With rev-vdW-DF2//r2SCAN+rVV10, we obtain for the reaction Si-H* + MoOCl4 → Si-(MoOCl4·H)* on (NH2 + H)/Si(100)-(2×1) (1 NH2 and 1 H per dimer, all NH2 on the same side of the row) (1.18 nm² cell) (remark: not checked against measurements) a reaction energy (from the separated reactants to the adsorbed products) of -0.67 eV. Calculations on the reaction [C4H9O3P]H* + Ru(EtCp)2 → [C4H9O3P]Ru(EtCp)* + EtCpH (Ru(EtCp)2 = bis(ethylcyclopentadienyl)ruthenium) at a full inhibitor layer of butylphosphonic acid (bound by BuPO3H2 + OH* → PC4H10O3* + H2O; 3.8 per nm²), less one molecule per cell, on disordered RuO2 layer on Ru(0001), with 3.8 OH per nm² (a model of ruthenium's native oxide) (1.57 nm² cell, gas at 10 Pa) with transition-state theory on r2SCAN+rVV10 (remark: not checked against measurements; from a constrained structure, not a true saddle; its electronic state is in doubt; one patch of a glass that a learned potential made; the reference layer relaxed to a lower form; with estimated vibrations) yield a log10 of the net rate per site in s⁻¹, ignoring competing reactions (150 °C) of -16.8, a log10 of the net rate per site in s⁻¹, ignoring competing reactions (250 °C) of -13.7 and a log10 of the net rate per site in s⁻¹, ignoring competing reactions (350 °C) of -11.6. With optB88-vdW//r2SCAN+rVV10, we obtain for the reaction Rh(acac)3 → Rh(acac)2* + acac* (Rh(acac)3 = tris(acetylacetonato)rhodium) on clean Cu(111) (1.48 nm² cell) (remark: r2SCAN+rVV10 missed its lab check on barriers) a transition-state energy (relative to the separated reactants) of 0.21 eV. With transition-state theory on optB88-vdW//r2SCAN+rVV10, we obtain for the reaction [C11H26NSi]* + HfCp(NMe2)3 → NMe2* + [C11H26NSi]Hf(C5H5)(NMe2)2* (HfCp(NMe2)3 = (cyclopentadienyl)tris(dimethylamido)hafnium) at a full inhibitor layer of (dimethylamino)dimethyl(octyl)silane (bound by SiMe2(nOct)(NMe2) → SiC12H28N* + ½ H2; 1.9 per nm²), less one molecule per cell, on clean Ru(0001) (1.57 nm² cell, gas at 10 Pa) (remark: not checked against measurements; from a constrained structure, not a true saddle; the reference layer relaxed to a lower form; with estimated vibrations) a log10 of the rate constant of the reaction from the adsorbed state in s⁻¹ (250 °C) of -22.9. With transition-state theory on optB88-vdW//r2SCAN+rVV10, we obtain for the reaction O-H* + CCTBA → O-Co2(CO)6(C6H10·H)* (CCTBA = dicobalt hexacarbonyl tert-butylacetylene) at a full inhibitor layer of (dimethylamino)trimethylsilane (bound by SiMe3(NMe2) + H* → SiC3H9* + C2H7N; 2.8 per nm²) on a-SiO2 with a surface OH coverage of 4.1 per nm² (1.45 nm² cell, gas at 10 Pa) (remark: not checked against measurements; a structure isn't fully relaxed; from a constrained structure, not a true saddle; one patch of a glass that a learned potential made; other bonds change too; the final products' energy is unknown; the slab has a lower form; with estimated vibrations) a log10 of the net rate per site in s⁻¹, ignoring competing reactions (150 °C) of -43.5, a log10 of the net rate per site in s⁻¹, ignoring competing reactions (250 °C) of -35.8 and a log10 of the net rate per site in s⁻¹, ignoring competing reactions (350 °C) of -30.6. Calculations on MoO2Cl2 adsorbed on Si0.5Ge0.5(100):OH,H with OH on Si and H on Ge in each dimer, alternating sides along the row (1.22 nm² cell) with transition-state theory on HSE06-D3(BJ)//r2SCAN+rVV10 (remark: not checked against measurements; a lower, reacted state exists; one random arrangement of the alloy) yield a Arrhenius activation energy of molecular desorption (250 °C) of 0.95 eV, a log10 of the rate constant of molecular desorption in s⁻¹ (150 °C) of 6.4, a log10 of the rate constant of molecular desorption in s⁻¹ (250 °C) of 8.5, a log10 of the rate constant of molecular desorption in s⁻¹ (350 °C) of 10.0 and a log10 of the rate constant of molecular desorption in s⁻¹ (450 °C) of 11.0. With HSE06-D3(BJ)//r2SCAN+rVV10, we obtain for the reaction O-H* + Ru(acac)2(CO)2 → O-Ru(acac)(CO)2* + Hacac (Ru(acac)2(CO)2 = bis(acetylacetonato)dicarbonylruthenium) on a-Al2O3 with a surface OH coverage of 7.2 per nm² (2.22 nm² cell) (remark: r2SCAN+rVV10 missed its lab check on barriers; one patch of a glass that a learned potential made; the slab has a lower form) an activation barrier (from the adsorbed state) of 1.68 eV and a transition-state energy (relative to the separated reactants) of 0.10 eV. With HSE06-D3(BJ)//r2SCAN+rVV10, we obtain for the reaction O-H* + Hf(OtBu)4 → O-Hf(OtBu)3* + tBuOH (Hf(OtBu)4 = tetrakis(tert-butoxo)hafnium) on fully OH-covered 4H-SiC(0001) with one OH on each top Si site (1.80 nm² cell) (remark: r2SCAN+rVV10 missed its lab check on barriers; on the hexagonally stacked one of this polytype's two terraces) an activation barrier (from the adsorbed state) of 0.64 eV and a transition-state energy (relative to the separated reactants) of -0.25 eV. With rev-vdW-DF2//r2SCAN+rVV10, we obtain for dicarbonyl(methylcyclopentadienyl)(nitrosyl)molybdenum adsorbed on a-Ta2O5 with a surface OH coverage of 4.7 per nm² (1.27 nm² cell) (remark: not checked against measurements; one patch of a glass that a learned potential made; the slab has a lower form) a molecular adsorption energy (negative if bound) of -1.10 eV. With transition-state theory on rev-vdW-DF2//r2SCAN+rVV10, we obtain for tetrakis(dimethylamido)hafnium adsorbed on a full inhibitor layer of butanethiol (bound by BuSH → C4H9S* + H*; 3.6 per nm²) on bare Si-Co-Si-terminated CoSi2(111) surface (1.10 nm² cell) (remark: not checked against measurements; with estimated vibrations) a log10 of the rate constant of molecular desorption in s⁻¹ (150 °C) of 11.7. With transition-state theory on HSE06-D3(BJ)//r2SCAN+rVV10, we obtain for the reaction O-[C3H9Si]* + HfCl4 → O-HfCl3* + [C3H9Si]Cl at a full inhibitor layer of (dimethylamino)trimethylsilane (bound by SiMe3(NMe2) + H* → SiC3H9* + C2H7N; 3.4 per nm²), less one molecule per cell, on a-InGaZnO4 with a surface OH coverage of 6.9 per nm² (1.16 nm² cell, gas at 10 Pa) (remark: not checked against measurements; one patch of a glass that a learned potential made; the slab has a lower form; with estimated vibrations) a log10 of the rate constant of the reaction from the adsorbed state in s⁻¹ (250 °C) of 0.5. Calculations on the reaction [C4H10O3P]* + Ru(tmm)(CO)3 → [C4H10O3P]Ru(tmm)(CO)2* + CO (Ru(tmm)(CO)3 = tricarbonyl(trimethylenemethane)ruthenium) at a full inhibitor layer of butylphosphonic acid (bound by BuPO3H2 + OH* → PC4H10O3* + H2O; 3.4 per nm²), less one molecule per cell, on amorphous MoO3 with 4.1 OH per nm² (a model of molybdenum's native oxide) (1.46 nm² cell, gas at 10 Pa) with transition-state theory on r2SCAN+rVV10 (remark: not checked against measurements; a structure isn't fully relaxed; from a constrained structure, not a true saddle; its electronic state is in doubt; may be too low, as electrons probably enter the slab's coarsely sampled conduction band; one patch of a glass that a learned potential made; the reference layer relaxed to a lower form; with estimated vibrations) yield a Arrhenius activation energy of the reaction from the adsorbed state (250 °C) of 1.79 eV, a log10 of the prefactor of the reaction from the adsorbed state in s⁻¹ (250 °C) of 13.2, a log10 of the rate constant of the reaction from the adsorbed state in s⁻¹ (250 °C) of -4.1, a log10 of the reverse rate constant in s⁻¹ (250 °C) of 6.9 and a log10 of the reaction probability per collision (250 °C) of -16.8.